We ran r2SCAN+rVV10 with HSE06 band edges on the Ti3AlC2(0001)/ScAlN2(010) [wurtzite (10-10)] interface (remark: this method failed a lab check: a barrier's change between two metals on one substrate) and found that its φ_Bn is 1.40 eV and its φ_Bp is 2.81 eV. When Nb3B4(001) on top of 4H SiC(10-10) is calculated with r2SCAN+rVV10, the minimum interfacial distance is 2.32 Å and the interface dipole Δ is -0.69 eV.